First-principles data

Within r2SCAN, Na2PtRh2O6 (C2/m) is found to have a mean electron effective mass of 1.40 m_e.
Within r2SCAN, Sc2FePdC (P4/mmm) (remark: metallic, and in good metals electrons carry most of the heat) is found to have a bulk over shear modulus of 1.97, a longitudinal sound speed of 6.07 km/s, a transverse sound speed of 3.34 km/s, a mean sound speed of 3.73 km/s, a Debye temperature of 448 K and a minimum lattice thermal conductivity of 1.2 W/(m K).
Within r2SCAN with spin–orbit coupling, AgZnPS4 (I-4) is found to have a valence spin splitting of 0.00 meV and a conduction spin splitting of 6 meV.
SrNi3P3 (Pm-3n) was studied in r2SCAN, where its mean Bader basin volume (Sr) equals 18.6 Å³, its mean Bader basin volume (Ni) equals 13.5 Å³ and its mean Bader basin volume (P) equals 19.4 Å³.